Compound & Space group & Theory & Largest shear thickness coupling k2 [%] & Largest clamped film e31f [C/m²] & Largest harvesting figure [GPa] \\
\hline
Nd3TaO7 & C2221 & r2SCAN & 0.2 & 0.24 & 0.26 \\
MgZn2O3 & Imm2 & r2SCAN & 11.9 & 0.83 & 9.8 \\
triclinic TiHf₇O₁₆ & P1, #1 & r2SCAN & 18.6 & 4.10 & 60.0 \\
Ag2MgGeTe4 & I-42m & r2SCAN+rVV10 and r2SCAN & 0.3 & 0.08 & 0.1 \\